Computed values

In2O3 (Ia-3) with Hf on 6.25% of the In sites (1.9×10²¹ cm⁻³), periodic array of neutral dopants, site beside 6 O, at the undoped r2SCAN lattice, site symmetry 2, no spin-orbit coupling
functional: LAK on r2SCAN geometries
remark: not checked against measurements; another form is close in energy, and other methods may prefer it
free-electron-to-donor ratio n/ND: 1

Br-doped ZnO (P63mc, 6.25% of O sites substituted, 2.6×10²¹ cm⁻³), periodic array of neutral dopants, at the undoped r2SCAN lattice, no spin-orbit coupling
functional: TASK on r2SCAN geometries
remark: not checked against measurements
free-electron-to-donor ratio n/ND: 1

La-doped ZnO (P63mc, 6.25% of Zn sites substituted, 2.6×10²¹ cm⁻³), periodic array of neutral dopants, at the undoped r2SCAN lattice, no spin-orbit coupling
functional: TASK on r2SCAN geometries
remark: not checked against measurements
free-electron-to-donor ratio n/ND: 1

Si-doped InGaZnO₄ (R3m, 25% of Ga sites substituted, 3.1×10²¹ cm⁻³), crystal with Ga and Zn in separate layers, periodic array of neutral dopants, at the undoped r2SCAN lattice, no spin-orbit coupling
functional: LAK on r2SCAN geometries
remark: not checked against measurements
free-electron-to-donor ratio n/ND: 1

SnO₂:Ta (P42/mnm, 6.25% of the Sn sublattice, [Ta] = 1.7×10²¹ cm⁻³), periodic array of neutral dopants, at the undoped r2SCAN lattice, no spin-orbit coupling
functional: HSE06 on r2SCAN geometries
remark: not checked against measurements; one dopant per cell can't show mixed charge states
free-electron-to-donor ratio n/ND: 1

heavily doped GaAs (F-43m) with 3.7% substitution of Ga by Si ([Si] = 8.1×10²⁰ cm⁻³), periodic array of neutral dopants, at the undoped r2SCAN lattice, no spin-orbit coupling
functional: LAK on r2SCAN geometries
remark: not checked against measurements
free-electron-to-donor ratio n/ND: 1

monoclinic β-Ga₂O₃ (C2/m) with 2.5% of the Ga atoms replaced by Si (9.5×10²⁰ cm⁻³), periodic array of neutral dopants, site beside 4 O, at the undoped r2SCAN lattice, no spin-orbit coupling
functional: TASK on r2SCAN geometries
remark: not checked against measurements
free-electron-to-donor ratio n/ND: 1

Se-doped GaN (P63mc, 2.78% of N sites substituted, 1.2×10²¹ cm⁻³), periodic array of neutral dopants, at the undoped r2SCAN lattice, no spin-orbit coupling
functional: LAK on r2SCAN geometries
remark: not checked against measurements
free-electron-to-donor ratio n/ND: 1

InGaZnO4 (R3m) with Nb on 11.1% of the Zn sites (1.4×10²¹ cm⁻³), crystal with Ga and Zn in separate layers, periodic array of neutral dopants, at the undoped r2SCAN lattice, no spin-orbit coupling
functional: r2SCAN meta-GGA
remark: not checked against measurements; one dopant per cell can't show mixed charge states
free-electron-to-donor ratio n/ND: 1

InGaZnO₄:Ti (R3m) at a doping concentration of 7.7×10²⁰ cm⁻³ (6.25% of In replaced), crystal with Ga and Zn in separate layers, periodic array of neutral dopants, at the undoped r2SCAN lattice, no spin-orbit coupling
functional: r2SCAN meta-GGA
remark: not checked against measurements; one dopant per cell can't show mixed charge states
free-electron-to-donor ratio n/ND: 1

3C-SiC:Te (F-43m, 1.56% of Si sites, [Te] = 7.6×10²⁰ cm⁻³), periodic array of neutral dopants, at the undoped r2SCAN lattice, no spin-orbit coupling
functional: r2SCAN meta-GGA
remark: not checked against measurements
free-electron-to-donor ratio n/ND: 2

SiGe (F-43m) with P on 6.25% of the Si sites (1.5×10²¹ cm⁻³), ordered alloy, periodic array of neutral dopants, at the undoped r2SCAN lattice, no spin-orbit coupling
functional: TASK on r2SCAN geometries
remark: not checked against measurements
free-electron-to-donor ratio n/ND: 1

ZnO (P63mc) with Zr on 2.78% of the Zn sites (1.2×10²¹ cm⁻³), periodic array of neutral dopants, at the undoped r2SCAN lattice, no spin-orbit coupling
functional: TASK on r2SCAN geometries
remark: not checked against measurements
free-electron-to-donor ratio n/ND: 2

Ge (Fd-3m) with P on 1.56% of the Ge sites (6.8×10²⁰ cm⁻³), periodic array of neutral dopants, at the undoped r2SCAN lattice, no spin-orbit coupling, conduction band edge taken at L
functional: LAK on r2SCAN geometries
remark: not checked against measurements
free-electron-to-donor ratio n/ND: 1

H-doped ZnO (P63mc, 2.08% of O sites substituted, 8.8×10²⁰ cm⁻³), periodic array of neutral dopants, at the undoped r2SCAN lattice, site symmetry 3m, no spin-orbit coupling
functional: TASK on r2SCAN geometries
remark: not checked against measurements; another form is close in energy, and other methods may prefer it
free-electron-to-donor ratio n/ND: 1

Br-doped ZnO (P63mc, 2.78% of O sites substituted, 1.2×10²¹ cm⁻³), periodic array of neutral dopants, at the undoped r2SCAN lattice, no spin-orbit coupling
functional: HSE06 on r2SCAN geometries
remark: not checked against measurements
free-electron-to-donor ratio n/ND: 1
calculated undoped host band gap: 2.514 eV

3C-SiC (F-43m) with Bi on 3.7% of the Si sites (1.8×10²¹ cm⁻³), periodic array of neutral dopants, at the undoped r2SCAN lattice, no spin-orbit coupling
functional: HSE06 on r2SCAN geometries
remark: not checked against measurements
free-electron-to-donor ratio n/ND: 1
calculated undoped host band gap: 2.224 eV

Ge-doped InGaZnO₄ (R3m, 11.1% of In sites substituted, 1.4×10²¹ cm⁻³), crystal with Ga and Zn in separate layers, periodic array of neutral dopants, at the undoped r2SCAN lattice, no spin-orbit coupling
functional: TASK on r2SCAN geometries
remark: not checked against measurements
free-electron-to-donor ratio n/ND: 1

Si-doped InGaZnO₄ (R3m, 11.1% of Zn sites substituted, 1.4×10²¹ cm⁻³), crystal with Ga and Zn in separate layers, periodic array of neutral dopants, at the undoped r2SCAN lattice, no spin-orbit coupling
functional: HSE06 on r2SCAN geometries
remark: not checked against measurements
free-electron-to-donor ratio n/ND: 2
calculated undoped host band gap: 2.995 eV

In-doped ZnO (P63mc, 2.08% of Zn sites substituted, 8.8×10²⁰ cm⁻³), periodic array of neutral dopants, at the undoped r2SCAN lattice, no spin-orbit coupling
functional: HSE06 on r2SCAN geometries
remark: not checked against measurements
free-electron-to-donor ratio n/ND: 1
calculated undoped host band gap: 2.513 eV

heavily doped GaAs (F-43m) with 3.7% substitution of As by Te ([Te] = 8.1×10²⁰ cm⁻³), periodic array of neutral dopants, at the undoped r2SCAN lattice, no spin-orbit coupling
functional: TASK on r2SCAN geometries
remark: not checked against measurements
free-electron-to-donor ratio n/ND: 1

heavily doped GaAs (F-43m) with 3.12% substitution of As by Se ([Se] = 6.9×10²⁰ cm⁻³), periodic array of neutral dopants, at the undoped r2SCAN lattice, no spin-orbit coupling
functional: r2SCAN meta-GGA
remark: not checked against measurements
free-electron-to-donor ratio n/ND: 1

Fd-3m Ge_(1−x)P_x with x = 0.463% (2.0×10²⁰ substitutional P atoms per cm³), periodic array of neutral dopants, at the undoped r2SCAN lattice, no spin-orbit coupling, conduction band edge taken at L
functional: LAK on r2SCAN geometries
remark: not checked against measurements
free-electron-to-donor ratio n/ND: 1

Fd-3m Si_(1−x)Sb_x with x = 1.56% (7.7×10²⁰ substitutional Sb atoms per cm³), periodic array of neutral dopants, at the undoped r2SCAN lattice, no spin-orbit coupling
functional: r2SCAN meta-GGA
remark: not checked against measurements
free-electron-to-donor ratio n/ND: 1

O-doped GaN (P63mc, 2.78% of N sites substituted, 1.2×10²¹ cm⁻³), periodic array of neutral dopants, at the undoped r2SCAN lattice, no spin-orbit coupling
functional: TASK on r2SCAN geometries
remark: not checked against measurements
free-electron-to-donor ratio n/ND: 1

In-site-doped In₂O₃ (Ia-3) with [Si]/([Si] + [In]) = 3.12% (9.5×10²⁰ cm⁻³), periodic array of neutral dopants, site beside 6 O, at the undoped r2SCAN lattice, site symmetry -3, no spin-orbit coupling
functional: r2SCAN meta-GGA
remark: not checked against measurements; another form is close in energy, and other methods may prefer it
free-electron-to-donor ratio n/ND: 1

InGaZnO₄:Zr (R3m) at a doping concentration of 7.7×10²⁰ cm⁻³ (6.25% of Zn replaced), crystal with Ga and Zn in separate layers, periodic array of neutral dopants, at the undoped r2SCAN lattice, no spin-orbit coupling
functional: TASK on r2SCAN geometries
remark: not checked against measurements
free-electron-to-donor ratio n/ND: 2

InGaZnO4 (R3m) with Hf on 6.25% of the Ga sites (7.7×10²⁰ cm⁻³), crystal with Ga and Zn in separate layers, periodic array of neutral dopants, at the undoped r2SCAN lattice, no spin-orbit coupling
functional: LAK on r2SCAN geometries
remark: not checked against measurements
free-electron-to-donor ratio n/ND: 1

F-doped InGaZnO₄ (R3m, 6.25% of O sites substituted, 3.1×10²¹ cm⁻³), crystal with Ga and Zn in separate layers, periodic array of neutral dopants, site beside 1 Ga and 3 Zn, at the undoped r2SCAN lattice, site symmetry 3m, no spin-orbit coupling
functional: LAK on r2SCAN geometries
remark: not checked against measurements; another form is close in energy, and other methods may prefer it
free-electron-to-donor ratio n/ND: 1

3C-SiC (space group F-43m) doped with 1.8×10²¹ cm⁻³ Bi occupying 3.7% of the C sites, periodic array of neutral dopants, at the undoped r2SCAN lattice, no spin-orbit coupling
functional: r2SCAN meta-GGA
remark: not checked against measurements
free-electron-to-donor ratio n/ND: 1

monoclinic β-Ga₂O₃ (C2/m) with 1.11% of the O atoms replaced by F (6.3×10²⁰ cm⁻³), periodic array of neutral dopants, site beside 3 Ga (1 of them tetrahedral), at the undoped r2SCAN lattice, site symmetry m, no spin-orbit coupling
functional: r2SCAN meta-GGA
remark: not checked against measurements; another form is close in energy, and other methods may prefer it
free-electron-to-donor ratio n/ND: 1

2H-MoSe2 (P63/mmc) with Cl on 2.08% of the Se sites (6.7×10²⁰ cm⁻³), bulk layered crystal, periodic array of neutral dopants, at the undoped r2SCAN+rVV10 lattice, no spin-orbit coupling
functional: LAK on r2SCAN+rVV10 geometries
remark: not checked against measurements; one dopant per cell can't show mixed charge states
free-electron-to-donor ratio n/ND: 1